DFT results

We ran HSE06 on BaMgGaSn2 (I-4m2) and found that its lowest zone-center optical phonon frequency (negative if imaginary) is 36.98 cm⁻¹.
When trigonal CaIrRhO6 (P312) (with the lattice vectors of BaIrRhO6) is calculated with PBEsol, the lowest zone-center optical phonon frequency (negative if imaginary) is -29.75 cm⁻¹.
We ran PBEsol on ZrAg2 (I4/mmm) and found that its lowest zone-center optical phonon frequency (negative if imaginary) is 141.4 cm⁻¹.
When monoclinic ordered In0.25Al0.75P0.5Sb0.5 (Cm) is calculated with PET-OMat-S (machine-learned potential), the lowest zone-center optical phonon frequency (negative if imaginary) is 50.04 cm⁻¹.
When AgCdIrH6 (F-43m) (on the lattice of NaCdIrH6) is calculated with BLYP+D3(BJ)+SOC, the lowest zone-center optical phonon frequency (negative if imaginary) is -377.6 cm⁻¹.
We ran rVV10 on trigonal SnSeTe (P-3m1) and found that its lowest zone-center optical phonon frequency (negative if imaginary) is 32.87 cm⁻¹.
When orthorhombic SrCa2SSe2 (Immm) (biaxially strained by -2.4% in the (001) plane) is calculated with PBEsol, the lowest zone-center optical phonon frequency (negative if imaginary) is 110.9 cm⁻¹, the average ε∞ is 5.616 and the orientationally averaged refractive index in the long-wavelength limit is 2.370.
We ran HSE06 on trigonal ordered Cd0.375Hg0.25Zn0.375S (P3m1) (external pressure of 4.5 GPa) and found that its lowest zone-center optical phonon frequency (negative if imaginary) is 15.84 cm⁻¹.
When trigonal RuSeF (P3m1) is calculated with r2SCAN+rVV10, the lowest zone-center optical phonon frequency (negative if imaginary) is 185.6 cm⁻¹.
We ran PET-MAD-S 1.6 (machine-learned potential) on tetragonal LaCu4In2 (I4/mmm) and found that its lowest zone-center optical phonon frequency (negative if imaginary) is 13.02 cm⁻¹.
We ran optB88-vdW on trigonal TiPtS2Se2 (P3m1) (uniaxially strained by -3% along [1-100]) and found that its lowest zone-center optical phonon frequency (negative if imaginary) is 30.30 cm⁻¹.
We ran HSE06 on WO3 (Pm-3m) (+3.6% biaxial strain in the (111) plane) (remark: doubtful) and found that its lowest zone-center optical phonon frequency (negative if imaginary) is -415.8 cm⁻¹.